{"formula": "hexagonal Ru", "sg": "P6₃/mmc", "case": "tungsten impurity atom on the (0001) facet, unreconstructed, with the B step (close-packed, with a triangular microfacet), on the vicinal (01-19) surface with terraces 10.5 Å wide on average, between A and B steps in turn, one W per 8.1 Å of step, with W in place of a top-layer Ru atom in the terrace's middle", "xc": "r2SCAN+rVV10 on rescaled PBEsol geometries", "magnetic moment of W [μB]": 0.0}